clean (110) surface of tungsten, reaction [C2H3O2]* + AlMe3 → Me* + [C2H3O2]AlMe2* (AlMe3 = trimethylaluminium) at a full inhibitor layer of acetic acid (bound by AcOH → C2H3O2* + ½ H2; 7.4 per nm²), less one molecule per cell,, in-plane cell area 1.48 nm², pressure of the gas 10 Pa by transition-state theory on rev-vdW-DF2//r2SCAN+rVV10 (remark: not checked against measurements; from a constrained structure, not a true saddle; the final products' energy is unknown; with estimated vibrations) → log10 of net reaction events per site per second at 150 °C, disregarding competing reactions -32.0, log10 of net reaction events per site per second at 250 °C, disregarding competing reactions -26.3, log10 of net reaction events per site per second at 350 °C, disregarding competing reactions -22.3
hydroxylated (-111) surface of monoclinic HfO₂ with terminal and bridging OH coverages of 2.3 and 2.3 nm⁻², respectively, reaction O-H* + HfCl4 → O-HfCl3* + HCl, in-plane cell area 1.31 nm², pressure of the gas 10 Pa by transition-state theory on HSE06-D3(BJ)//r2SCAN+rVV10 (remark: r2SCAN+rVV10 missed its lab check on sticking probabilities; the saddle may be that of another motion; with estimated vibrations) → log10 of net reaction events per site per second at 150 °C, disregarding competing reactions 2.4, log10 of net reaction events per site per second at 250 °C, disregarding competing reactions 4.1, log10 of net reaction events per site per second at 350 °C, disregarding competing reactions 4.1, log10 of net reaction events per site per second at 450 °C, disregarding competing reactions 4.0
amorphous SiO₂ surface bearing 4.1 OH groups per nm², reaction [C2F3O2]* + Ru(tmm)(CO)3 → [C2F3O2]Ru(tmm)(CO)2* + CO (Ru(tmm)(CO)3 = tricarbonyl(trimethylenemethane)ruthenium) at a full inhibitor layer of CF3COOH (bound by CF3COOH + OH* → C2O2F3* + H2O; 3.4 per nm²), less one molecule per cell,, in-plane cell area 1.45 nm², pressure of the gas 10 Pa by transition-state theory on optB88-vdW//r2SCAN+rVV10 (remark: not checked against measurements; an unconfirmed saddle; one patch of a glass that a learned potential made; the slab has a lower form; with estimated vibrations) → log10 of net reaction events per site per second at 150 °C, disregarding competing reactions -12.8, log10 of net reaction events per site per second at 250 °C, disregarding competing reactions -10.7, log10 of net reaction events per site per second at 350 °C, disregarding competing reactions -9.3
amorphous Al₂O₃ surface bearing 7.2 OH groups per nm², reaction [C2H5O]* + Hf(NMe2)4 → NMe2* + [C2H5O]Hf(NMe2)3 (Hf(NMe2)4 = tetrakis(dimethylamido)hafnium) at a full inhibitor layer of ethanol (bound by EtOH + OH* → C2H5O* + H2O; 5.4 per nm²), less one molecule per cell,, in-plane cell area 1.11 nm², pressure of the gas 10 Pa by transition-state theory on HSE06-D3(BJ)//r2SCAN+rVV10 (remark: not checked against measurements; from a constrained structure, not a true saddle; one patch of a glass that a learned potential made; the separated products may be too high; the slab has a lower form; with estimated vibrations) → log10 of net reaction events per site per second at 150 °C, disregarding competing reactions -11.2, log10 of net reaction events per site per second at 250 °C, disregarding competing reactions -10.1, log10 of net reaction events per site per second at 350 °C, disregarding competing reactions -9.3
clean (110) surface of molybdenum, reaction Mo(CO)6 → Mo(CO)5* + CO* at a full inhibitor layer of pyridine (bound by pyridine → C5H4N* + ½ H2; 4.6 per nm²), less one molecule per cell,, in-plane cell area 1.54 nm², pressure of the gas 10 Pa by transition-state theory on r2SCAN+rVV10 (remark: not checked against measurements; from a constrained structure, not a true saddle; the rate leaves out the wait in a deeper state, so may be far too fast; the top may be a constrained point on the way into the layer; with estimated vibrations) → log10 of net reaction events per site per second at 150 °C, disregarding competing reactions 4.1, log10 of net reaction events per site per second at 250 °C, disregarding competing reactions 3.5, log10 of net reaction events per site per second at 350 °C, disregarding competing reactions 2.8
amorphous Ta2O5 with 4.7 OH per nm², reaction O-H* + Hf(MeCp)2Me2 → O-Hf(MeCp)Me2* + MeCpH (Hf(MeCp)2Me2 = dimethylbis(methylcyclopentadienyl)hafnium), 1.27 nm² cell, gas at 10 Pa by transition-state theory on optB88-vdW//r2SCAN+rVV10 (remark: r2SCAN+rVV10 missed its lab check on sticking probabilities; one patch of a glass that a learned potential made; the slab has a lower form; with estimated vibrations) → log10 of net reaction events per site per second at 150 °C, disregarding competing reactions -2.1, log10 of net reaction events per site per second at 250 °C, disregarding competing reactions 0.1, log10 of net reaction events per site per second at 350 °C, disregarding competing reactions -0.1, log10 of net reaction events per site per second at 450 °C, disregarding competing reactions -0.4
bare (010) surface plane of NiSi (Pnma indexing, shortest cell edge along b), reaction Ru(tmm)(CO)3 → Ru(tmm)(CO)2* + CO* (Ru(tmm)(CO)3 = tricarbonyl(trimethylenemethane)ruthenium) at a full inhibitor layer of (dimethylamino)trimethylsilane (bound by SiMe3(NMe2) → SiC5H14N* + ½ H2; 0.9 per nm²), in-plane cell area 1.13 nm², pressure of the gas 10 Pa by transition-state theory on r2SCAN+rVV10 (remark: not checked against measurements; the product can fall back, so it assumes a further step that takes 1 s; the slab has a lower form; with estimated vibrations) → log10 of net reaction events per site per second at 150 °C, disregarding competing reactions 4.2, log10 of net reaction events per site per second at 250 °C, disregarding competing reactions 2.8, log10 of net reaction events per site per second at 350 °C, disregarding competing reactions -0.2
a-Si₃N₄ slab terminated by NH₂ (4.3 nm⁻²) and NH (4.3 nm⁻²), reaction N-H* + HfI4 → N-HfI3* + HI at a full inhibitor layer of butanal (bound by butanal → C4H8O*; 0.9 per nm²), in-plane cell area 1.16 nm², pressure of the gas 10 Pa by transition-state theory on optB88-vdW//r2SCAN+rVV10 (remark: not checked against measurements; its edge-sharing tetrahedra may be unusually reactive; one patch of a glass that a learned potential made; other bonds change too; the slab has a lower form; with estimated vibrations) → log10 of net reaction events per site per second at 150 °C, disregarding competing reactions 4.0, log10 of net reaction events per site per second at 250 °C, disregarding competing reactions 3.9, log10 of net reaction events per site per second at 350 °C, disregarding competing reactions 3.9
clean (0001) surface of ruthenium, reaction SiH3(nBu) → SiH2(nBu)* + H* (SiH3(nBu) = butylsilane), in-plane cell area 1.01 nm², pressure of the gas 10 Pa by transition-state theory on rev-vdW-DF2//r2SCAN+rVV10 (remark: this method missed its lab check on sticking probabilities; an upper limit; no saddle was found; other bonds change too) → log10 of net reaction events per site per second at 150 °C, disregarding competing reactions 4.4, log10 of net reaction events per site per second at 250 °C, disregarding competing reactions 4.4, log10 of net reaction events per site per second at 350 °C, disregarding competing reactions 4.4, log10 of net reaction events per site per second at 450 °C, disregarding competing reactions 4.3
amorphous WO3 with 4.1 OH per nm² (a model of tungsten's native oxide), reaction O-H* + Mo(NtBu)2(NMe2)2 → O-Mo(NtBu)(NHtBu)(NMe2)2* (Mo(NtBu)2(NMe2)2 = bis(tert-butylimido)bis(dimethylamido)molybdenum), 1.46 nm² cell, gas at 10 Pa by transition-state theory on HSE06-D3(BJ)//r2SCAN+rVV10 (remark: r2SCAN+rVV10 missed its lab check on sticking probabilities; no saddle was found; one patch of a glass that a learned potential made; the product can fall back, so it assumes a further step that takes 1 s; with estimated vibrations) → log10 of net reaction events per site per second at 150 °C, disregarding competing reactions 4.1, log10 of net reaction events per site per second at 250 °C, disregarding competing reactions 0.5, log10 of net reaction events per site per second at 350 °C, disregarding competing reactions -2.4, log10 of net reaction events per site per second at 450 °C, disregarding competing reactions -4.5
dimerized Si(100)-(2×1) slab bearing one NH₂ per dimer along one side of the row and one H per dimer along the other, reaction N-H* + SiMe3(NMe2) → N-SiMe3* + HNMe2 (SiMe3(NMe2) = (dimethylamino)trimethylsilane), in-plane cell area 1.18 nm², pressure of the gas 10 Pa by transition-state theory on rev-vdW-DF2//r2SCAN+rVV10 (remark: this method missed its lab check on sticking probabilities) → log10 of net reaction events per site per second at 150 °C, disregarding competing reactions -11.7, log10 of net reaction events per site per second at 250 °C, disregarding competing reactions -10.0, log10 of net reaction events per site per second at 350 °C, disregarding competing reactions -8.8, log10 of net reaction events per site per second at 450 °C, disregarding competing reactions -7.9
amorphous TiO₂ surface bearing 4.1 OH groups per nm², reaction O-H* + Ti(NMe2)4 → O-Ti(NMe2)3* + HNMe2 (Ti(NMe2)4 = tetrakis(dimethylamido)titanium), in-plane cell area 1.46 nm², pressure of the gas 10 Pa by transition-state theory on ωB97M-V//r2SCAN+rVV10 (remark: r2SCAN+rVV10 missed its lab check on sticking probabilities; an upper limit; no saddle was found; one patch of a glass that a learned potential made) → log10 of net reaction events per site per second at 150 °C, disregarding competing reactions 4.2, log10 of net reaction events per site per second at 250 °C, disregarding competing reactions 4.2, log10 of net reaction events per site per second at 350 °C, disregarding competing reactions 4.1, log10 of net reaction events per site per second at 450 °C, disregarding competing reactions 4.1
hydroxylated monoclinic ZrO2(-111), with 4.5 bridging OH per nm², reaction O-H* + MoO2Cl2 → O-MoO2Cl* + HCl at a full inhibitor layer of trimethoxy(propyl)silane (bound by Si(nPr)(OMe)3 + H* → SiC5H13O2* + CH4O; 2.3 per nm²), less one molecule per cell,, 1.33 nm² cell, gas at 10 Pa by transition-state theory on rev-vdW-DF2//r2SCAN+rVV10 (remark: not checked against measurements; an unconfirmed saddle; with estimated vibrations) → log10 of net reaction events per site per second at 250 °C, disregarding competing reactions 4.2, log10 of net reaction events per site per second at 400 °C, disregarding competing reactions 4.2, log10 of net reaction events per site per second at 550 °C, disregarding competing reactions 4.1
clean (111) surface of copper, reaction RuCp2 → C10H9Ru* + H* (by C-H scission; RuCp2 = bis(cyclopentadienyl)ruthenium) at a full inhibitor layer of pyridine (bound by pyridine → C5H4N* + ½ H2; 4.7 per nm²), less one molecule per cell,, in-plane cell area 1.48 nm², pressure of the gas 10 Pa by transition-state theory on rev-vdW-DF2//r2SCAN+rVV10 (remark: not checked against measurements; assumes that the H is carried off; with estimated vibrations) → log10 of net reaction events per site per second at 150 °C, disregarding competing reactions -16.3, log10 of net reaction events per site per second at 250 °C, disregarding competing reactions -13.1, log10 of net reaction events per site per second at 350 °C, disregarding competing reactions -10.9
bare TiN(100), reaction BuNH2 → C4H10N* + H* (by C-H scission, with the H going to the surface's N; BuNH2 = butylamine), 1.16 nm² cell, gas at 10 Pa by transition-state theory on optB88-vdW//r2SCAN+rVV10 (remark: r2SCAN+rVV10 missed its lab check on sticking probabilities; the product can fall back, so it assumes a further step that takes 1 s; with estimated vibrations) → log10 of net reaction events per site per second at 150 °C, disregarding competing reactions -15.0, log10 of net reaction events per site per second at 250 °C, disregarding competing reactions -13.8, log10 of net reaction events per site per second at 350 °C, disregarding competing reactions -13.8, log10 of net reaction events per site per second at 450 °C, disregarding competing reactions -13.8
amorphous MoO₃ with an OH density of 4.1 nm⁻², as a model of native Mo oxide, reaction O-H* + HfCl4 → O-HfCl3* + HCl at a full inhibitor layer of 3-hexyne (bound by hexyne + H* → C6H11*; 2.7 per nm²), less one molecule per cell,, in-plane cell area 1.46 nm², pressure of the gas 10 Pa by transition-state theory on r2SCAN+rVV10 (remark: not checked against measurements; a surface atom is drawn up, over an unknown barrier; from a constrained structure, not a true saddle; one patch of a glass that a learned potential made; the products lie above the transition state; with estimated vibrations) → log10 of net reaction events per site per second at 150 °C, disregarding competing reactions 3.1, log10 of net reaction events per site per second at 250 °C, disregarding competing reactions 3.1, log10 of net reaction events per site per second at 350 °C, disregarding competing reactions 3.0
clean (0001) surface of cobalt, reaction Ru(tmm)(CO)3 → C7H5O3Ru* + H* (by C-H scission; Ru(tmm)(CO)3 = tricarbonyl(trimethylenemethane)ruthenium) at a full inhibitor layer of bis(dimethylamino)dimethylsilane (bound by SiMe2(NMe2)2 → SiC6H17N2* + ½ H2; 0.7 per nm²), in-plane cell area 1.47 nm², pressure of the gas 10 Pa by transition-state theory on optB88-vdW//r2SCAN+rVV10 (remark: not checked against measurements; assumes that the H is carried off; with estimated vibrations) → log10 of net reaction events per site per second at 150 °C, disregarding competing reactions 4.2, log10 of net reaction events per site per second at 250 °C, disregarding competing reactions 4.2, log10 of net reaction events per site per second at 350 °C, disregarding competing reactions 4.1